{"formula": "Bi3GeS6", "sg": "Cmc2_1, no. 36", "xc": "r2SCAN+rVV10", "atomic volume [Å³/atom]": 25.0}
{"formula": "YZrFe4", "sg": "F-43m, no. 216", "xc": "DFT (r2SCAN)", "atomic volume [Å³/atom]": 15.8}
{"formula": "La2NiZn", "sg": "P21/m", "xc": "DFT (r2SCAN)", "atomic volume [Å³/atom]": 25.4}
{"formula": "CaCd2O3", "sg": "Immm, no. 71", "xc": "DFT (r2SCAN)", "atomic volume [Å³/atom]": 13.2}